First-principles data

GaN, Ta atom occupying a Ga lattice site (Ta_Ga), charge +1, spin 1/2, about Cs symmetry, nucleus: Ta with 4 N at 1.98 to 2.05 Å, part of the defect and with the most spin by HSE06 (remark: transition-metal guests' couplings missed their lab check; much of the isotropic part may be the PAW potential's error; the PAW potential made test molecules' isotropic parts too large; the orbital term is left out, and may be large; the isotropic part lacks core polarization; in a test radical the isotropic part was over 25% off the all-electron value) => ¹⁸¹Ta hyperfine matrix eigenvalue with the smallest absolute value -195 MHz, intermediate-magnitude principal value of the ¹⁸¹Ta hyperfine coupling tensor -321 MHz, tantalum-181 principal hyperfine parameter of greatest magnitude -421 MHz